Calculated properties

* the gas-phase dissociation ZrCl3(NCO) → ZrCl3 + NCO: r2SCAN-D4//ωB97X-D3(BJ) (remark: not checked against measurements) BDE at 0 K 4.97 eV